First-principles data

Compound & Case & Functional & Remark & Result \\
\hline
surface reaction Al(C$_2$H$_5$)$_2$F_ads → Al(C$_2$H$_5$)F_ads + C$_2$H$_5$_ads on NiAl(100), Al termination & - & RPBE//rev-vdW-DF2 & no saddle, as the path falls straight to the products; the top lies below the separated reactants or products & top of the proposed energy profile, referenced to the adsorbed reactant -0.03 eV; E$_{max}$ of the proposed path vs. gas-phase reactant -1.12 eV \\
the reaction Rh(MeCp)(chd)* → Rh(chd)* + (MeCp)* on Rh(211) precovered with 1.7 (MeCp) per nm² & 1.78 nm² cell, chd: 1,3-cyclohexadiene & optB88-vdW//rev-vdW-DF2 & the same calculation in rev-vdW-DF2 missed its lab check on clean surfaces' barriers; an adsorbed state may be short-lived; the layer has a lower arrangement that the search missed; the barrier may be far too high, as the top wasn't joined to the reactant; no saddle, as the path falls straight to the products & top of the proposed energy profile, referenced to the adsorbed reactant 0.48 eV \\
reaction Al(CH3CH(CH2)CH3)2(iPr-amd)* → Al(CH3CH(CH2)CH3)2* + iPr-amd* on Al/Cu-terminated η2-CuAl(001) (axes b < c < a) & iPr-amd: N,N'-diisopropylacetamidinate & r2SCAN+rVV10//rev-vdW-DF2 & the same calculation in rev-vdW-DF2 missed its lab check; no saddle, as the path falls straight to the products; the top lies below the separated reactants or products & top of the proposed energy profile, referenced to the adsorbed reactant -0.09 eV; E$_{max}$ of the proposed path vs. gas-phase reactant -1.53 eV \\
the reaction Al(CH3CH(CH2)CH3)3Cl* → Al(CH3CH(CH2)CH3)3* + Cl* on Al-terminated Ni2Al3(10-11) & - & RPBE//rev-vdW-DF2 & no saddle was found on the path & top of the proposed energy profile, referenced to the adsorbed reactant 0.16 eV \\